## Zr2Hf3SSe9 (P3m1, trigonal), chlorine substituting for selenium (site 1 of 9), 1-in-36 replacement
HSE06+D3(BJ) results
calculated width of the largest electronic gap close to EF: 0.738 eV
calculated energy of the lowest unoccupied state relative to the highest occupied state: 0.000 eV

## RhAsP (P21/c, monoclinic), (001) facet, 5.5 Å slab
DFT (PBEsol) results
remark: doubtful
WF: 4.84 eV

## Hf5RuRh4, (110) film, about 9 Å thick, with Ni for the outermost Rh
r2SCAN meta-GGA results
density of states within about 0.2 eV of the Fermi energy: 0.849 states/eV per atom

## MoVTaC2 (R3m, rhombohedral), (11-20) facet, 7.6 Å slab
r2SCAN meta-GGA results
mean nearest-neighbour distance: 2.029 Å
separation of the film's two opposite outermost atomic planes: 6.219 Å
minimum nearest-neighbour distance: 1.942 Å

## Ni2VTe3 (P21/m, monoclinic), 2D sheet, 1 layer thick
PBEsol+DMFT results
largest paramagnetic-state d-shell local moment at long times: 0.292 μB
largest instantaneous d-shell moment m_inst: 1.965 μB
quasiparticle mass enhancement 1/Z: 1.373

## AgTiZr (P4/nmm, tetragonal), (001) facet, 9.3 Å slab
r2SCAN meta-GGA results
mean nearest-neighbour distance: 2.866 Å
separation of the film's two opposite outermost atomic planes: 7.931 Å
minimum nearest-neighbour distance: 2.731 Å

## tribarium silicate (I4/mcm, tetragonal), tellurium substituting for silicon, 1-in-4 replacement
HSE06 hybrid DFT results
calculated width of the largest electronic gap close to EF: 3.718 eV
calculated energy of the lowest unoccupied state relative to the highest occupied state: 3.718 eV

## Co2Fe3Mn (Cmmm, orthorhombic)
vdW-DF-cx results
density of states within about 0.2 eV of the Fermi energy: 0.801 states/eV per atom
spin polarisation in the vicinity of the Fermi level: 45.08 %
maximum spin magnetic moment on a single atom: 2.601 μB